Computed values

GGA-PBE run on wurtzite SiGe (space group P63mc), neutral Si vacancy, 36-atom cell, Ge-rich finished: formation energy = 2.42 eV
r²SCAN run on ZrTiN2 (space group P3m1, #156), neutral native N interstitial, 36-atom supercell, referenced to the pure elements finished: formation energy = 2.98 eV
PET-OMat-S (machine-learned potential) run on TiNbSi4 (space group Amm2, #38), neutral missing Si atom (site 3 of 4), 30-atom supercell, referenced to the pure elements finished: formation energy = 0.96 eV
rev-vdW-DF2 run on Mg2H2O3 (space group P-3m1), neutral H vacancy, 28-atom cell, from the pure elements finished: formation energy = 2.71 eV
GGA-PBE run on Zr3TiN4 (space group P4/mmm, #123), neutral missing Zr atom (site 2 of 2), +0.75% biaxial (001) strain, 32-atom supercell, elemental reference states finished: formation energy = 3.16 eV
GGA-PBEsol run on zinc sulfide (space group Cm, #8), neutral missing S atom (site 3 of 5), 30-site supercell, μ_S at the S-rich limit finished: formation energy = 3.65 eV
GGA-PBEsol run on zinc indium sulfide (space group Fd-3m, #227), neutral antisite In on the Zn sublattice, 28-atom supercell, referenced to the pure elements (remark: doubtful: it includes the strain energy of another functional's geometry) finished: formation energy = 1.33 eV
GGA-PBE run on Ru3Ni (space group P-6m2), neutral Ni vacancy, under +1% of biaxial strain in the (0001) plane, 36-atom cell, Ru-rich finished: formation energy = 2.03 eV
MACE-MPA-0+D3(BJ) (machine-learned potential) run on chalcopyrite cadmium tin arsenide, neutral antisite Cd on the As sublattice, 32-atom supercell, referenced to the pure elements finished: formation energy = 1.05 eV
GGA-PBEsol run on Hf4CN3 (space group I4/mmm, #139), neutral missing N atom (site 1 of 2), 32-atom supercell, referenced to the pure elements finished: formation energy = 3.97 eV
GGA-PBEsol run on BiSbSeTe2, neutral Bi vacancy in a sheet, 35-atom cell, from the pure elements (remark: doubtful: it includes the strain energy of another functional's geometry) finished: formation energy = 3.13 eV
LDA run on SnPt2Se6 (space group P-3m1, #164), neutral missing Sn atom, 36-atom supercell, referenced to the pure elements (remark: doubtful: it includes the strain energy of another functional's geometry) finished: formation energy = 3.81 eV